Zn7MnAs4 (P-42m) (at 1 GPa) was studied in DFT-PBE, where its net spin moment equals 0.2 μB/atom.
ordered Sn0.3Ge0.4Si0.3 (Cm, #8) (biaxial ε∥ = +1%, (11-20) plane) was studied in revTPSS, where its V/N equals 26 Å³ per atom.
IGZO (R3m, #160) ((0001)-plane biaxial strain: +2.4%, cell clamped out of plane) was studied in PET-MAD-S 1.6 (machine-learned potential), where its elastic strain energy equals 15.50 meV/atom and its direction-averaged in-plane stress σip (positive for tension) equals 8.430 GPa.
Within rVV10, α-zirconium nitride iodide is found to have a V/N of 25 Å³ per atom.